| Compound | Symmetry | Theory | Remark | Result |
|---|---|---|---|---|
| LaYTa2O8 | C2 | PBEsol | - | directional harmonic mean hole mass ⟨1/mh*⟩⁻¹ 2.026 m0; modulus of rigidity (Hill average) 68.23 GPa; Young's modulus (Voigt–Reuss–Hill average) 178.0 GPa; polycrystalline Poisson's ratio ν (Hill average) 0.305; polycrystalline longitudinal sound velocity 5.597 km s⁻¹ |
| NbCo5 | P-62m | PET-OMat-S (machine-learned potential) | without LO-TO splitting | highest phonon wavenumber at q = 0 (without LO–TO splitting) 253 1/cm |
| CaGa2S2Se2 | Cccm | r2SCAN | - | average electron effective mass 0.44 m0 |
| Ga2PSb | P3m1 | HISS | doubtful | calculated smallest direct gap 0.243 eV |